Calculated properties

Compound	Space group	Case	Method	Result	experiment
HfSi	Cmmm, No. 65	-	PBEsol	density of states within about 0.2 eV of the Fermi energy 0.398 states/eV per atom; average electron speed at the Fermi level 5.358 10⁵ m/s	-
Nb2PtCu	P4/mmm, No. 123	on the lattice of Zr2PtCu	LDA	density of states within about 0.2 eV of the Fermi energy 1.313 states/eV per atom; average electron speed at the Fermi level 2.556 10⁵ m/s	-
PbSiCSn	R3m, No. 160	-	LDA	density of states within about 0.2 eV of the Fermi energy 0.303 states/eV per atom	-
Cd3PAs	P3m1, No. 156	at 2 GPa	TPSS	density of states within about 0.2 eV of the Fermi energy 0.172 states/eV per atom	-
PbSn	P3m1	-	PBE	density of states within about 0.2 eV of the Fermi energy 0.454 states/eV per atom	-
Pd3Sn	Pmmn, No. 59	-	PBE	density of states within about 0.2 eV of the Fermi energy 0.366 states/eV per atom	-
fluorite-type CoSi2	Fm-3m, No. 225	-2% biaxial strain in the (001) plane	r2SCAN	density of states within about 0.2 eV of the Fermi energy 0.310 states/eV per atom; average electron speed at the Fermi level 8.079 10⁵ m/s	-
FeCo	R-3m	on the lattice of FePd	PBEsol	density of states within about 0.2 eV of the Fermi energy 1.233 states/eV per atom; average electron speed at the Fermi level 2.675 10⁵ m/s; spin polarization P close to the Fermi level -73.31 %; largest atomic spin magnetic moment 2.829 Bohr magnetons	unstrained FeCo (Pm-3m): ordered moment 2.9 μB (for Fe)